[TASK on r2SCAN geometries] In-site-doped InP (F-43m) with 3.1×10²⁰ Pb atoms per cm³ (1.56% of that sublattice), periodically repeated neutral impurity, at the pure host's r2SCAN+rVV10 lattice constants, SOC not included (remark: not checked against measurements): total magnetic moment per dopant = 0.96 μ_B, on-site magnetic moment of lead = 0.16 μ_B, magnetic moment on the ligands of Pb = 0.46 μ_B
[harmonic transition-state theory on optB88-vdW//rev-vdW-DF2] splitting of adsorbed Si2Cl6 into adsorbed SiCl2SiCl3 and one chlorine adatom on Si-terminated CoSi2(111) with silicon predeposited at an areal density of 16.1 atoms/nm², supercell area of 1.12 nm² (remark: the same calculation in rev-vdW-DF2 missed its lab check on clean surfaces' barriers; may be too fast, as any rise to the separated fragments isn't counted): log10(kf/s⁻¹) at 200 °C = 4.3, log10(kf/s⁻¹) at 300 °C = 5.7, log10(kf/s⁻¹) at 400 °C = 6.6, log10 of the fraction of gas-phase collisions with the surface that lead to reaction at 300 °C = -6.3
[PBE0-D3(BJ)/SMD//B3LYP-D4] aqueous cleavage of the Si-Si bond of Si(OSiH3)(SiH3)(OH)-SiH3 (a cluster model of silicon with oxygen) by F⁻, 1 M etchant, 3 more waters treated explicitly, associative channel, distinct from the lowest-lying path found (remark: this method missed its lab check; rough, as a constrained structure stands in for a saddle): overall free-energy barrier ΔG‡ (25 °C, largest climb from the reactants or any earlier minimum) = 48.3 kJ mol⁻¹
[r2SCAN (VASP)] boron phosphide [F-43m], Sc_B at the (111) CTB, ortho-twin, in the 0 charge state (remark: not checked against measurements; a lower structure may be missing): E_seg at the site nearest the fault plane, negative for binding = 0.073 eV, segregation energy at the lowest-energy site near the fault (negative = bound) = -0.178 eV, change in the fault energy per 1% of sites (of the B sites, estimated for a dilute random solution) = 5.1 mJ/m²
[rev-vdW-DF2] AlCl adsorbed on Al/Rh-terminated RhAl(110) precovered with 4.9 AlCl per nm², supercell area of 1.01 nm²: total net Bader charge summed over the adsorbate atoms = 0.95 e, work-function difference between the surface with and without the adsorbate = -0.52 eV, maximum harmonic vibrational wavenumber of the adsorbate = 546 cm-1
[transition-state theory with Eckart tunneling on r2SCAN-D4//ωB97X-D3(BJ)] protolytic elimination of HCl from RuCl4 + H2O2 to form Ru(OOH)Cl3 in the gas phase (remark: the same calculation in ωB97M-V missed its lab check on rates; a ground state's spin is unsure; spin-contaminated; part of the path wasn't followed, so the barrier may be higher): base-10 logarithm of the limiting high-pressure rate constant k∞ in cm³ molecule⁻¹ s⁻¹ at 100 °C = -13.4, base-10 logarithm of the limiting high-pressure rate constant k∞ in cm³ molecule⁻¹ s⁻¹ at 200 °C = -13.5, base-10 logarithm of the limiting high-pressure rate constant k∞ in cm³ molecule⁻¹ s⁻¹ at 300 °C = -13.6, base-10 logarithm of the limiting high-pressure rate constant k∞ in cm³ molecule⁻¹ s⁻¹ at 400 °C = -13.5
[PBEsol ΔSCF on r2SCAN+rVV10 geometries] α-cristobalite SiO2(101) with 4.9 single silanols per nm², Zn atom (in CH3O3Zn; bonded to 2 O, and to 2 O of the surface) of the adsorbed product of the step O-ZnMe* + O3 → O-Zn(OOOMe)* (earlier: ZnMe2 binds at O-H and loses Me as CH4), coverage 0.61 per nm² (remark: its lab check passed, but had no case like this; its calibration, in a metal, may not carry over; the product may have lower forms): binding energy Eb of the zinc 2p3/2 level with respect to the vacuum level of the surface without adsorbates (calibrated to one measured line) = 1028.10 eV
[PBEsol on HSE06 geometries] h-boron nitride, C-C pair (C_B–C_B), at the measured lattice, charge +1, spin 1/2, about C2v symmetry, nucleus: B with 3 N at 1.43 to 1.46 Å, 2.46 Å from the atom with the most spin: isotropic component of the boron-11 hyperfine interaction = -3.12 MHz, ¹¹B anisotropic hyperfine constant b (A∥ = a + 2b) = -0.65 MHz, CQ(¹¹B) = 3.30 MHz, Voronoi spin population of the atom = 0.004 electrons